| crystal | case | method | remark | minimum ∂E_m/∂ε_biax over orientations, (110) plane, tensile strain positive [meV/%] | biaxial strain sensitivity of the activation energy for migration, (110) plane, tension positive, signed maximum over orientations [meV/%] | strain derivative of the migration barrier for uniaxial stress along [100] (tensile strain positive) [meV/%] |
|---|---|---|---|---|---|---|
| Nb (columbium) | v(Nb)-mediated Mn(Nb) diffusion, path: the lowest for long-range travel | GGA-PBEsol | this method makes the host too soft in shear; an unconfirmed saddle; this method missed its lab check | -76 | 29 | -15 |